DFT results

r²SCAN run on Ba2B12H12 [Fm-3, No. 202] finished: ωp = 1.36 eV, square root of the mean-square Fermi velocity = 1.39 ×10⁵ m/s, electrical resistivity times electron MFP = 41.8 ×10⁻¹⁶ Ω m², transport spin polarisation = 53 %
r²SCAN run on Ta4Nb3Ni6 [R-3m] finished: ωp = 2.56 eV, square root of the mean-square Fermi velocity = 1.77 ×10⁵ m/s, electrical resistivity times electron MFP = 14.6 ×10⁻¹⁶ Ω m², lowest Drude plasma frequency = 2.53 eV, largest intraband plasma frequency = 2.63 eV, ρλ product along the best axis = 14.0 ×10⁻¹⁶ Ω m²
r²SCAN run on VW3Cr4 [P4/mmm, No. 123] finished: ωp = 5.04 eV, square root of the mean-square Fermi velocity = 6.26 ×10⁵ m/s, electrical resistivity times electron MFP = 13.4 ×10⁻¹⁶ Ω m², lowest Drude plasma frequency = 4.69 eV, largest intraband plasma frequency = 5.20 eV, ρλ product along the best axis = 12.4 ×10⁻¹⁶ Ω m²
r²SCAN run on Mn3Ni [Pmmn, No. 59] finished: ωp = 2.84 eV, square root of the mean-square Fermi velocity = 3.79 ×10⁵ m/s, electrical resistivity times electron MFP = 23.9 ×10⁻¹⁶ Ω m², lowest Drude plasma frequency = 1.45 eV, largest intraband plasma frequency = 4.36 eV, ρλ product along the best axis = 10.1 ×10⁻¹⁶ Ω m²
r²SCAN run on Mn2Co3Ge [P-3m1, No. 164] finished: ωp = 2.91 eV, square root of the mean-square Fermi velocity = 2.90 ×10⁵ m/s, electrical resistivity times electron MFP = 19.2 ×10⁻¹⁶ Ω m², lowest Drude plasma frequency = 2.83 eV, largest intraband plasma frequency = 3.07 eV, ρλ product along the best axis = 17.8 ×10⁻¹⁶ Ω m²
r²SCAN run on Sc3AlO [P63/mmc] finished: ωp = 2.59 eV, square root of the mean-square Fermi velocity = 2.77 ×10⁵ m/s, electrical resistivity times electron MFP = 21.9 ×10⁻¹⁶ Ω m², lowest Drude plasma frequency = 2.47 eV, largest intraband plasma frequency = 2.81 eV, ρλ product along the best axis = 18.1 ×10⁻¹⁶ Ω m²
r²SCAN run on PdAuZnIn [F-43m, No. 216] finished: ωp = 8.48 eV, square root of the mean-square Fermi velocity = 13.0 ×10⁵ m/s, electrical resistivity times electron MFP = 8.91 ×10⁻¹⁶ Ω m²
r²SCAN run on Ca2RuRh3Si4 [P-4m2, No. 115] finished: ωp = 4.03 eV, square root of the mean-square Fermi velocity = 5.63 ×10⁵ m/s, electrical resistivity times electron MFP = 17.9 ×10⁻¹⁶ Ω m², lowest Drude plasma frequency = 3.77 eV, largest intraband plasma frequency = 4.50 eV, ρλ product along the best axis = 16.0 ×10⁻¹⁶ Ω m²